Compound; Space group; Method; Formation energy from the elements [eV atom⁻¹]
ScLaSb; #139; r2SCAN-L; -1.0